Computed values

With r2SCAN meta-GGA, we obtain for Ta incorporated on the Al sublattice (site 2 of 2) in D022 niobium trialuminide [I4/mmm, #139] (1 in every 27 substituted) a D(E) averaged from about 0.4 eV below to about 0.4 eV above E$_{F}$ of 0.261 states/eV per atom.
Calculations on a neutral S-on-Se antisite (site 2 of 4) in trigonal TaPt$_{2}$S$_{2}$Se$_{4}$ [P3m1, #156] (36 atoms/cell) with r2SCAN+D3(BJ) yield a D(E) averaged from about 0.4 eV below to about 0.4 eV above E$_{F}$ of 0.234 states/eV per atom.
Calculations on monoclinic ordered SrNiSn$_{1.75}$Si$_{0.25}$ [Cm, #8] with AM05 yield a D(E) averaged from about 0.4 eV below to about 0.4 eV above E$_{F}$ of 0.492 states/eV per atom.
Calculations on rhombohedral Ca$_{4}$Pt$_{2}$Pd [R$\bar{3}$m, #166] with DFT (PBEsol) yield a D(E) averaged from about 0.4 eV below to about 0.4 eV above E$_{F}$ of 0.315 states/eV per atom, a Voigt–Reuss–Hill shear modulus of 25.95 GPa, a Young's modulus E in the Hill approximation of 67.79 GPa, a single-crystal elastic constant C11 of 91.67 GPa, a single-crystal elastic constant C12 of 44.20 GPa and a single-crystal elastic constant C13 of 41.38 GPa.
Calculations on Ni incorporated on the Zr sublattice in hexagonal Zr$_{3}$O [P6$_{3}$22, #182] (1 in every 18 substituted) with r2SCAN+rVV10 yield a D(E) averaged from about 0.4 eV below to about 0.4 eV above E$_{F}$ of 0.648 states/eV per atom.
Calculations on hexagonal YPd$_{3}$Al$_{2}$ [P6$_{3}$/mmc, #194] with DFT (PBEsol) yield a D(E) averaged from about 0.4 eV below to about 0.4 eV above E$_{F}$ of 0.424 states/eV per atom.
Calculations on tetragonal TiNi$_{9}$Si$_{2}$ [P4/mmm, #123] with DFT (PBEsol) yield a D(E) averaged from about 0.4 eV below to about 0.4 eV above E$_{F}$ of 0.608 states/eV per atom.
With rMGGAC, we obtain for monoclinic HfZrTaSe$_{6}$ [Cm, #8] a D(E) averaged from about 0.4 eV below to about 0.4 eV above E$_{F}$ of 0.342 states/eV per atom.
With r2SCAN+SOC, we obtain for trigonal Nb$_{3}$Mn$_{7}$FeIn [P3m1, #156] a D(E) averaged from about 0.4 eV below to about 0.4 eV above E$_{F}$ of 1.175 states/eV per atom.
Calculations on Sn incorporated on the Ga sublattice (site 1 of 3) in orthorhombic Ca$_{2}$IrPd$_{3}$Ga$_{4}$ [C222, #21] (1 in every 12 substituted) with HSE06 hybrid DFT yield a D(E) averaged from about 0.4 eV below to about 0.4 eV above E$_{F}$ of 0.346 states/eV per atom.
With DFT (PBEsol), we obtain for Cd incorporated on the In sublattice in monoclinic Pd$_{3}$Cu$_{2}$In [C2/m, #12] (1 in every 6 substituted) a D(E) averaged from about 0.4 eV below to about 0.4 eV above E$_{F}$ of 0.305 states/eV per atom.
Calculations on a neutral Al-on-Ga antisite in trigonal RuGa$_{2}$Al$_{6}$ [P31m, #157] (27 atoms/cell) with DFT (PBEsol) yield a D(E) averaged from about 0.4 eV below to about 0.4 eV above E$_{F}$ of 0.297 states/eV per atom.
With HSE06 hybrid DFT, we obtain for a neutral Zr vacancy (site 2 of 3) in trigonal ordered Zr$_{1.5}$Ti$_{0.5}$CSn [P3m1, #156] (32 atoms/cell) a D(E) averaged from about 0.4 eV below to about 0.4 eV above E$_{F}$ of 0.270 states/eV per atom.
Calculations on neutral B at an interstitial site in monoclinic Zr$_{3}$TiMoC$_{5}$ [Cm, #8] (30 atoms/cell) with MS-PBEl yield a D(E) averaged from about 0.4 eV below to about 0.4 eV above E$_{F}$ of 0.244 states/eV per atom.
With r2SCAN meta-GGA, we obtain for Fe incorporated on the Ni sublattice (4-fold site) in cubic trinickel tetrasulfide (Ni$_{3}$S$_{4}$) [Fd$\bar{3}$m, #227] (8.33% Fe substitution) a D(E) averaged from about 0.4 eV below to about 0.4 eV above E$_{F}$ of 0.543 states/eV per atom.
Calculations on Nb substituting for V in ZrV4Mo [F-43m] (1 in 16) with SG4 yield a D(E) averaged from about 0.4 eV below to about 0.4 eV above E$_{F}$ of 1.233 states/eV per atom.
With r2SCAN meta-GGA, we obtain for a neutral In-on-Ga antisite in InGa2AlAs4 [C2/m] (32-atom cell) a D(E) averaged from about 0.4 eV below to about 0.4 eV above E$_{F}$ of 0.335 states/eV per atom.
Calculations on Hf incorporated on the La sublattice in orthorhombic LaNi$_{4}$Si [Cmmm, #65] (1 in every 6 substituted) with r2SCAN meta-GGA yield a D(E) averaged from about 0.4 eV below to about 0.4 eV above E$_{F}$ of 0.601 states/eV per atom.
With DFT (PBEsol), we obtain for Y incorporated on the Pu sublattice in NaCl-type plutonium monotelluride (1 in every 16 substituted) a D(E) averaged from about 0.4 eV below to about 0.4 eV above E$_{F}$ of 3.243 states/eV per atom, a spin polarisation near the Fermi level of 91.97 %, a total spin magnetic moment of the cell of 87.58 Bohr magnetons and a maximum local spin moment of 5.250 Bohr magnetons.
Calculations on Al5CuPtSr [Imm2, no. 44] with r2SCAN+SOC yield a D(E) averaged from about 0.4 eV below to about 0.4 eV above E$_{F}$ of 0.262 states/eV per atom.
Calculations on a neutral Pt-on-Mn antisite in monoclinic MnPt$_{5}$ [C2/m, #12] (36 atoms/cell) with DFT (PBEsol) yield a D(E) averaged from about 0.4 eV below to about 0.4 eV above E$_{F}$ of 1.131 states/eV per atom, a spin polarisation near the Fermi level of 5.26 %, a total spin magnetic moment of the cell of 3.931 Bohr magnetons and a maximum local spin moment of 3.688 Bohr magnetons.
With DFT (PBEsol), we obtain for a neutral native Ba interstitial in trigonal K$_{2}$BaTa$_{3}$O$_{9}$ [P$\bar{3}$m1, #164] (30 atoms/cell) a D(E) averaged from about 0.4 eV below to about 0.4 eV above E$_{F}$ of 0.187 states/eV per atom.
With OFR2, we obtain for tetragonal CoPtNi$_{2}$ [I$\bar{4}$m2, #119] a D(E) averaged from about 0.4 eV below to about 0.4 eV above E$_{F}$ of 1.202 states/eV per atom, a spin polarisation near the Fermi level of -59.06 % and a maximum local spin moment of 1.856 Bohr magnetons.
With r2SCAN+SOC, we obtain for W substituting for Ti (14-fold site) in Ti3MnRh2 [P4/mmm] (1 in 12) a D(E) averaged from about 0.4 eV below to about 0.4 eV above E$_{F}$ of 0.818 states/eV per atom.